Calculated properties

r2SCAN+SOC run on yttrium silver chromium oxide YAgCr2O8 (I-4), holes (remark: The undoped crystal's own electrons and holes change the coefficient by 10 μV/K or more up to 10¹⁸ per cm³ at 900 K, and the second set's often at heavier doping and lower temperature too. Those values hang on the gap, and on giving electrons and holes the same relaxation time. r2SCAN usually makes a gap too narrow. HSE06 gives these bands a gap of 2.37 eV; The holes are so heavy that they may hop rather than move in bands, which the calculation assumes) finished: thermoelectric power at 300 K and a carrier density of 1e+18 cm⁻³ = 757 uV/K, thermoelectric power at 300 K and a carrier density of 1e+19 cm⁻³ = 559 uV/K, thermoelectric power at 300 K and a carrier density of 1e+20 cm⁻³ = 361 uV/K, thermoelectric power at 300 K and a carrier density of 1e+21 cm⁻³ = 169 uV/K
r2SCAN+SOC run on C8H10K2N2Zn (C2/c), electron carriers (remark: The electrons are so heavy that they may hop rather than move in bands, which the calculation assumes) finished: thermoelectric power at 300 K and a carrier density of 1e+18 cm⁻³ = -695 uV/K, thermoelectric power at 300 K and a carrier density of 1e+19 cm⁻³ = -496 uV/K, thermoelectric power at 300 K and a carrier density of 1e+20 cm⁻³ = -298 uV/K, thermoelectric power at 300 K and a carrier density of 1e+21 cm⁻³ = -96 uV/K
r2SCAN+SOC run on rubidium lanthanum fluoride RbLaF4 (Pnma), electron carriers (remark: The electrons are so heavy that they may hop rather than move in bands, which the calculation assumes) finished: thermoelectric power at 300 K and a carrier density of 1e+18 cm⁻³ = -855 uV/K, thermoelectric power at 300 K and a carrier density of 1e+19 cm⁻³ = -656 uV/K, thermoelectric power at 300 K and a carrier density of 1e+20 cm⁻³ = -458 uV/K, thermoelectric power at 300 K and a carrier density of 1e+21 cm⁻³ = -257 uV/K
r2SCAN+SOC run on Cu3AsSe3S (Cm), holes (remark: The undoped crystal's own electrons and holes change the coefficient by 10 μV/K or more up to 10²¹ per cm³ at 300 K, up to 10²¹ at 600 K and up to 10²¹ at 900 K, and the second set's often at heavier doping and lower temperature too. Those values hang on the overlap, and on giving electrons and holes the same relaxation time. r2SCAN can close a real gap. HSE06 gives these bands no gap) finished: thermoelectric power at 300 K and a carrier density of 1e+18 cm⁻³ = 26 uV/K, thermoelectric power at 300 K and a carrier density of 1e+19 cm⁻³ = 26 uV/K, thermoelectric power at 300 K and a carrier density of 1e+20 cm⁻³ = 27 uV/K, thermoelectric power at 300 K and a carrier density of 1e+21 cm⁻³ = 27 uV/K
r2SCAN+SOC run on Mg3Nb2O8 (C2/m), holes finished: thermoelectric power at 300 K and a carrier density of 1e+18 cm⁻³ = 754 uV/K, thermoelectric power at 300 K and a carrier density of 1e+19 cm⁻³ = 556 uV/K, thermoelectric power at 300 K and a carrier density of 1e+20 cm⁻³ = 358 uV/K, thermoelectric power at 300 K and a carrier density of 1e+21 cm⁻³ = 165 uV/K
HSE06+SOC run on CaAlO4B (Ccc2), electron carriers finished: thermoelectric power at 300 K and a carrier density of 1e+18 cm⁻³ = -410 uV/K, thermoelectric power at 300 K and a carrier density of 1e+19 cm⁻³ = -219 uV/K, thermoelectric power at 300 K and a carrier density of 1e+20 cm⁻³ = -71 uV/K
r2SCAN+SOC run on yttrium silver sulfide YAg3S3 (R-3), electron carriers finished: thermoelectric power at 300 K and a carrier density of 1e+18 cm⁻³ = -380 uV/K, thermoelectric power at 300 K and a carrier density of 1e+19 cm⁻³ = -194 uV/K, thermoelectric power at 300 K and a carrier density of 1e+20 cm⁻³ = -77 uV/K, thermoelectric power at 300 K and a carrier density of 1e+21 cm⁻³ = -72 uV/K
r2SCAN+SOC run on LaSeF (P-6m2), holes finished: thermoelectric power at 300 K and a carrier density of 1e+18 cm⁻³ = 473 uV/K, thermoelectric power at 300 K and a carrier density of 1e+19 cm⁻³ = 284 uV/K, thermoelectric power at 300 K and a carrier density of 1e+20 cm⁻³ = 141 uV/K, thermoelectric power at 300 K and a carrier density of 1e+21 cm⁻³ = 48 uV/K
r2SCAN+SOC run on AlCuTeSe (Cc), electron carriers finished: thermoelectric power at 300 K and a carrier density of 1e+18 cm⁻³ = -249 uV/K, thermoelectric power at 300 K and a carrier density of 1e+19 cm⁻³ = -91 uV/K, thermoelectric power at 300 K and a carrier density of 1e+20 cm⁻³ = -53 uV/K
HSE06+SOC run on Na2RbBO3 (Pmmn), holes finished: thermoelectric power at 300 K and a carrier density of 1e+18 cm⁻³ = 649 uV/K, thermoelectric power at 300 K and a carrier density of 1e+19 cm⁻³ = 451 uV/K, thermoelectric power at 300 K and a carrier density of 1e+20 cm⁻³ = 258 uV/K, thermoelectric power at 300 K and a carrier density of 1e+21 cm⁻³ = 102 uV/K
HSE06+SOC run on TiAsTe (Immm), holes finished: thermoelectric power at 300 K and a carrier density of 1e+18 cm⁻³ = 12 uV/K, thermoelectric power at 300 K and a carrier density of 1e+19 cm⁻³ = 12 uV/K, thermoelectric power at 300 K and a carrier density of 1e+20 cm⁻³ = 15 uV/K, thermoelectric power at 300 K and a carrier density of 1e+21 cm⁻³ = 20 uV/K
r2SCAN+SOC run on silver magnesium aluminum telluride AgMg2AlTe4 (I-42m), electron carriers finished: thermoelectric power at 300 K and a carrier density of 1e+18 cm⁻³ = -275 uV/K, thermoelectric power at 300 K and a carrier density of 1e+19 cm⁻³ = -108 uV/K, thermoelectric power at 300 K and a carrier density of 1e+20 cm⁻³ = -55 uV/K
HSE06+SOC run on nitrate of potash-III, holes finished: thermoelectric power at 300 K and a carrier density of 1e+18 cm⁻³ = 685 uV/K, thermoelectric power at 300 K and a carrier density of 1e+19 cm⁻³ = 487 uV/K, thermoelectric power at 300 K and a carrier density of 1e+20 cm⁻³ = 292 uV/K, thermoelectric power at 300 K and a carrier density of 1e+21 cm⁻³ = 123 uV/K
HSE06+SOC run on barium aluminum borate difluoride (BaAl(BO3)F2) (P63/m), holes (remark: The holes are so heavy that they may hop rather than move in bands, which the calculation assumes) finished: thermoelectric power at 300 K and a carrier density of 1e+18 cm⁻³ = 809 uV/K, thermoelectric power at 300 K and a carrier density of 1e+19 cm⁻³ = 611 uV/K, thermoelectric power at 300 K and a carrier density of 1e+20 cm⁻³ = 412 uV/K, thermoelectric power at 300 K and a carrier density of 1e+21 cm⁻³ = 212 uV/K
HSE06+SOC run on HfSrSiO5 (C2/c), electron carriers finished: thermoelectric power at 300 K and a carrier density of 1e+18 cm⁻³ = -439 uV/K, thermoelectric power at 300 K and a carrier density of 1e+19 cm⁻³ = -246 uV/K, thermoelectric power at 300 K and a carrier density of 1e+20 cm⁻³ = -91 uV/K, thermoelectric power at 300 K and a carrier density of 1e+21 cm⁻³ = -42 uV/K
r2SCAN+SOC run on GeAsSe (C2/m), electron carriers (remark: The undoped crystal's own electrons and holes change the coefficient by 10 μV/K or more up to 10¹⁸ per cm³ at 600 K and up to 10¹⁹ at 900 K, and the second set's often at heavier doping and lower temperature too. Those values hang on the gap, and on giving electrons and holes the same relaxation time. r2SCAN usually makes a gap too narrow. HSE06 gives these bands a gap of 1.06 eV) finished: thermoelectric power at 300 K and a carrier density of 1e+18 cm⁻³ = -561 uV/K, thermoelectric power at 300 K and a carrier density of 1e+19 cm⁻³ = -364 uV/K, thermoelectric power at 300 K and a carrier density of 1e+20 cm⁻³ = -176 uV/K, thermoelectric power at 300 K and a carrier density of 1e+21 cm⁻³ = -46 uV/K